Formula & Space group & Case & Theory & Remark & Result \\
\hline
fluorinated bixbyite In2O3(111), with 3.4 bridging F per nm², after adsorbing 4.5 HF per nm² & - & 1.78 nm² cell & r2SCAN+rVV10 & a rebuilt layer, which a real surface needn't reach & avg. Bader partial charge, added F on 1 In -0.76 e; mean bonded F-In interatomic distance, added F attached to 1 In 2.025 Å \\
otherwise hydrogen-covered silicon (110) surface & - & reaction SiH4(g) → SiH3* + H* (dissociative adsorption) at two top atoms that surface each other across a trough (bare Si and bare Si), A = 1.25 nm² per surface cell & HSE06-D3(BJ)//r2SCAN+rVV10 & not checked against measurements & ΔE_ads before reaction (negative if bound) -0.28 eV; ΔE_rxn from the separated reactants to the product -2.51 eV \\
amorphous indium gallium zinc oxide with an atomic ratio of In:Ga:Zn = 2:2:1 & - & In atom (bonded to 6 O at 2.11 to 2.35 Å), non-defective cell, melt-quench realization 3 & HSE06 on r2SCAN geometries & such values missed their lab check, which had only other elements; a learned potential made the glass & ¹¹⁵In NMR quadrupolar coupling parameter C_Q 185 MHz \\
α-quartz SiO2 & - & Zr-vacancy pair (Zr_Si–v_O), charge +1, spin 1/2, about C1 symmetry, nucleus: Zr with 3 O at 1.89 Å, part of the defect, 3.03 Å from the atom with the most spin & DD-PBE0 on HSE06 geometries & this charge is never the stable one; the isotropic part is numerically unsure by about 3 MHz; the isotropic part lacks core polarization & a_iso(⁹¹Zr) -264 MHz \\
gas-phase dissociative ionization e⁻ + Ni(OH)(Me-amd) → Ni(Me-amd) + OH⁺ + 2 e⁻ & - & Me-amd: N,N'-dimethylacetamidinato & ωB97M-V//ωB97X-D3(BJ) & not checked against measurements & thermochemical threshold Eth(0 K) 16.85 eV \\
non-crystalline InGaZnO4 formed by cooling at 270 kelvin per picosecond & - & O atom (bonded to 1 In, 1 Ga and 1 Zn; 3.12 Å from the defect) at an O vacancy holding one H (charge +1; as H on metal; the missing O was bonded to 2 In and 2 Zn; nearest metals Zn at 2.0 Å, Zn at 2.0 Å, In at 2.1 Å, Zn at 3.2 Å and Ga at 3.3 Å) & HSE06 on r2SCAN geometries & such values missed their lab check; a learned potential made the glass; includes a lasting rearrangement of the glass & ¹⁷O quadrupolar coupling constant C_Q 4.91 MHz \\
Ta in place of Hf paired with N in place of O at the 180° domain wall on (010) in polar orthorhombic (Pca21) Hf0.5Zr0.5O2 & - & wall migration path with O inside its original cation tetrahedron, cation layers stacked alternately along c, same tetragonal pattern and aligned polar layers across the wall, defect (q = 0) on nonpolar parent sites (0, 0, 0) and (0.25, -0.25, 0.25), O site of coordination number 3, one defect for every 53 Å² of wall & PBEsol on r2SCAN+rVV10 geometries & not checked against measurements; the wall slides freely from some places & maximum cumulative energy rise as the domain wall passes the defect, easier direction 0.262 eV; ΔE_barrier for the DW to pass the defect, overall, harder direction 0.653 eV \\
complex between the products MoOF3I and HF of the gas-phase MoOF4 + HI protolysis & - & S = 0 & PW6B95-D3(BJ)//ωB97X-D3(BJ) & not checked against measurements & 298 K enthalpy referenced to the isolated reactants -9.3 kJ/mol \\
C & No. 227 & Mg-C pair (Mg_C–C_i), charge -2, atom: Mg with 11 C at 1.89 to 2.59 Å, part of the defect & r2SCAN ΔSCF & such values missed their lab check, which had only other elements; the frozen core may make Mg's shifts 10 to 20% too large & ΔEB(Mg 2p) relative to Mg_C (q = -2) 2.18 eV; initial-state contribution to the Mg 2p core-level shift relative to substitutional Mg on the C site in charge state -2 1.96 eV; final-state relaxation contribution to the Mg 2p BE shift (reference: Mg on the C sublattice at charge -2) 0.22 eV \\
an adlayer of atomic O on Al/Co-terminated CoAl(110) & - & 0.91 nm² cell & rev-vdW-DF2 & - & WF at 1.1 per nm² 5.08 eV; average Bader charge per adsorbate at a coverage of 1.1 nm⁻² -1.49 e; WF at 4.4 per nm² 5.46 eV; average Bader charge per adsorbate at a coverage of 4.4 nm⁻² -1.50 e; WF at 6.6 per nm² 5.72 eV; average Bader charge per adsorbate at a coverage of 6.6 nm⁻² -1.47 e \\
F-terminated m-HfO2(-111) (18.3 F nm⁻²) & - & reaction Hf* + 4 F* + 2 Hdmae(g) → Hf vacancy + HfF2(dmae)2(g) + 2 HF(g) (dmae = 2-dimethylaminoethoxide) at a top Hf atom (originally bonded to already come out onto the surface, 6.3 Å from its site, and has 6 F), surface: rebuilt, cell area: 1.31 nm² & rev-vdW-DF2//r2SCAN+rVV10 & r2SCAN+rVV10 missed its lab check on which materials etch; the last uptake includes an O atom's return to its site; the surface has many rebuilt forms, and lower ones may exist; the surface is metastable, as it has a lower form & ΔE_rxn per atom removed (overall reaction) 2.04 eV \\
monoclinic HfO2, space group P21/c, with Y on 6.25% and Ta on 6.25% of cation sites & - & relaxed lattice parameters and positions (zero stress), one Hf28Y2Ta2O64 SQS, no configurational averaging & DFT-PBEsol & - & direction-averaged clamped-strain static permittivity 18.8; lowest principal clamped static permittivity ε^S 15.3; intermediate principal clamped static permittivity ε^S 19.5; greatest principal value of the static relative permittivity tensor at zero strain change 21.6 \\
bare Ru(0001) & - & N,N-dimethylaniline adsorbed, 1.01 nm² cell & transition-state theory on optB88-vdW//r2SCAN+rVV10 & not checked against measurements & kB T² d ln k_des/dT for molecular desorption at 250 °C 2.86 eV; base-10 logarithm of the rate constant for desorption of the intact molecule in s⁻¹ at 150 °C -14.1; base-10 logarithm of the rate constant for desorption of the intact molecule in s⁻¹ at 250 °C -7.5; base-10 logarithm of the rate constant for desorption of the intact molecule in s⁻¹ at 350 °C -3.1; base-10 logarithm of the rate constant for desorption of the intact molecule in s⁻¹ at 450 °C 0.0 \\
an isolated pair of neutral He and Re atoms & - & lowest electronic state found, classical scattering by the repulsive part of the potential, by centre-of-mass energy & scalar-relativistic Hartree-Fock & not checked against measurements & momentum-transport cross section for collisions at 100 eV 1.76 Å²; momentum-transport cross section for collisions at 300 eV 0.915 Å²; momentum-transport cross section for collisions at 1000 eV 0.393 Å²; momentum-transport cross section for collisions at 3000 eV 0.157 Å² \\
hydroxylated m-ZrO2(-111) surface (4.5 bridging OH/nm²) & - & reaction [C4H9S]* + Ru(tmm)(CO)3 → [C4H9S]Ru(tmm)(CO)2* + CO (Ru(tmm)(CO)3 = tricarbonyl(trimethylenemethane)ruthenium) at a full inhibitor layer of butanethiol (bound by BuSH + OH* → C4H9S* + H2O; 3.0 per nm²), less one molecule per cell,, cell footprint 1.33 nm², gas pressure set to 10 Pa & transition-state theory on r2SCAN+rVV10 & not checked against measurements; an unconfirmed saddle; with estimated vibrations & activation energy of the reaction from the adsorbed state, from the local Arrhenius slope at 250 °C 1.63 eV; log10 of the frequency factor for reaction of the adsorbed molecule in s⁻¹ at 250 °C 13.1; log k (base 10, k in s⁻¹) for the surface reaction from the adsorbed state at 250 °C -2.7; log10 of the back-reaction rate constant in s⁻¹ at 250 °C 5.4; decadic logarithm of the reaction probability per incident molecule at 250 °C -11.8 \\
gaseous SiF3(SH) & - & name: trifluoro(sulfanyl)silane & ωB97X-D3(BJ) & - & r(Si-F) (center to ligand) 1.579 Å; Si–S interatomic distance 2.086 Å; F-Si-F bond angle (min.) 106 deg; maximum F-Si-F angle 109 deg; smallest F–Si–S bond angle 108 deg; largest F–Si–S bond angle 113 deg \\
BCl3 adsorbed on the Rh (211) facet & - & - & rev-vdW-DF2 & - & zero-point energy change on adsorption (ΔZPE) -0.01 eV; net Bader charge of the adsorbate -0.32 e; work function shift on adsorption at 1 adsorbate per 1.07 nm² -0.05 eV; ω_max of the adsorbate (harmonic) 620 cm⁻¹ \\
aqueous Ge(OH)2F-OSiH3 + HCl reaction (Ge–O cleavage, SiGe oxide cluster model) & - & 3 more waters included explicitly, 1 mol dm⁻³ etchant with its components already associated, proceeds associatively & PBE0-D3(BJ)/SMD//B3LYP-D4 & this method missed its lab check & maximum Gibbs energy rise from the reactants or any minimum to a later transition state at 25 °C 32.1 kJ/mol; per-bond log10 TST rate (rate in s⁻¹) for 1 M preassociated etchant at T = 25 °C 7.2 \\
P42/nmc tetragonal ZrO2, Zn on 3.12% of cation sites, compensating O vacancies on 1.56% of O sites & - & coherent with the (001) plane of the polar phase at -2% biaxial strain, in its own most stable orientation, one SQS supercell (Zr31ZnO63) & r2SCAN+rVV10 & - & unit-cell volume per cation site 33.31 Å^3; average in-plane stress (positive = tensile, negative = compressive) -2.8 GPa \\
gaseous V(NMe2)4 & - & name: tetrakis(dimethylamido)vanadium & B2GP-PLYP-D3(BJ)//ωB97X-D3(BJ) & not checked against measurements & ionisation energy (vertical) 5.83 eV; adiabatic ionization energy 5.06 eV; AEA 0.17 eV \\
oxygen atom at a regular site near the amorphous HfO2/amorphous InGa3Zn2O8 interface & - & 0.9 Å into the amorphous HfO2 from interface 2, total charge +1, reaction: O-H → H on another O, sought towards the channel's middle & r2SCAN + harmonic transition-state theory & one path at one site in one model; only H's modes are counted; no tunnelling; not checked against measurements & ratio of reverse rate constants for H and D, kr(H)/kr(D), at 125 °C 3.7; ratio of reverse rate constants for H and D, kr(H)/kr(D), at 400 °C 2.3 \\
(032) twin boundary in C54 TiSi2 & - & a < b < c & DFT-PBEsol & not checked against measurements & W_sep 3.29 J/m² \\
third intermediate in the aqueous cleavage of the Si-N bond of Si(OSiH3)2(OH)-NHSiH3 (a cluster model of silicon oxynitride) by F⁻ & - & 3 further explicit waters, etchant at 1 mol/L, associative path; at this point: adduct & ωB97M-V/SMD//B3LYP-D4 & - & Wiberg bond order between the central Si and the leaving N 0.34; net atomic charge of the silicon centre from intrinsic atomic orbitals 1.85 e; IAO partial charge of the leaving nitrogen atom -0.94 e; Si-F Wiberg bond order (new bond) 0.48 \\
MgO:Be (rock salt, 2 Be_Mg in 16 f.u.) & - & (111) thin film with -2% in-plane biaxial strain, single quasirandom configuration, P1 space group & r2SCAN+rVV10 & not checked against measurements & mean beryllium–ligand distance 1.643 Å; shortest Be bond length 1.600 Å; effective coordination number (ECoN) of Be 3; greatest distance of any Be atom from its ideal site 0.69 Å; mean magnesium–ligand distance 2.062 Å; shortest Mg bond length 1.977 Å \\
amorphous Ga2O3 & - & O atom (bonded to 3 Ga; 3.88 Å from the defect) at interstitial H (charge -1; as a hydroxyl; nearest metals Ga at 2.5 Å, Ga at 2.5 Å, Ga at 2.8 Å, Ga at 3.0 Å and Ga at 3.0 Å) & LAK on r2SCAN geometries & such values missed their lab check; a learned potential made the glass; metals trap two of the electrons, and in HSE06 such forms are almost never as stable as charge +1; includes a lasting rearrangement of the glass & ¹⁷O quadrupolar coupling constant C_Q 6.61 MHz \\
MgO & - & vanadium at the Mg position & DD-RSH-CAM & - & V–O nearest-neighbour bond length for charge +3 1.86 Å; magnitude of the V displacement from its lattice site for defect charge +3 0.00 Å; V–O nearest-neighbour bond length for charge +2 1.88 Å; magnitude of the V displacement from its lattice site for defect charge +2 0.00 Å; V–O nearest-neighbour bond length for charge +1 2.03 Å; magnitude of the V displacement from its lattice site for defect charge +1 0.00 Å \\
amorphous indium gallium zinc oxide with an atomic ratio of In:Ga:Zn = 1:2:1 & - & O atom (bonded to 2 Ga and 1 Zn; to 2 Ga and 2 Zn without the defect; 3.55 Å from the defect) at an O vacancy holding one H (charge -1; as H on metal; the missing O was bonded to 1 In, 2 Ga and 1 Zn; nearest metals Ga at 1.6 Å, In at 1.8 Å, Ga at 2.1 Å, Zn at 2.6 Å and Zn at 3.6 Å) & LAK on r2SCAN geometries & such values missed their lab check; a learned potential made the glass; metals trap two of the electrons, and in HSE06 such forms are almost never as stable as charge +1 & ¹⁷O quadrupolar coupling constant C_Q 3.41 MHz \\
symmetric Σ33 [1-10] (441) tilt GB of fcc-Ag & - & - & DFT (r2SCAN) & this method missed its lab check; a lower structure may exist; may depend on the cell's size & specific grain boundary energy 0.476 J/m²; grain-boundary free volume per unit area 0.24 Å \\
the reaction 2 [AlCl3]2(g) + 1/2 [ScCl3]2(g) + 6 H2(g) → Al3Sc(s) + AlCl3(g) + 12 HCl(g) & - & - & ωB97M-V with measured sublimation enthalpies and rev-vdW-DF2's formation energy of the solid & this method missed its lab check & ΔH_rxn(298 K) 15.36 eV \\
the gas-phase dissociative ionization e⁻ + BHFCl → BHF⁺ + Cl + 2 e⁻ & - & - & ωB97M-V//ωB97X-D3(BJ) & not checked against measurements & thermochemical threshold Eth(0 K) 13.21 eV \\
gaseous Hf(SiHCl2)F3 & - & - & ωB97X-D3(BJ) & - & μ 1.76 D \\
Hf2InC MAX phase & - & structure optimized with r2SCAN & LAK & - & ρλ along the a axis at constant λ 15.1 ×10⁻¹⁶ Ω m²; ρ₀λ product along c (constant mean free path approximation) 61.0 ×10⁻¹⁶ Ω m²; resistivity times electron mean free path (same λ for all states, from the directional mean of the conductivity) 20.1 ×10⁻¹⁶ Ω m² \\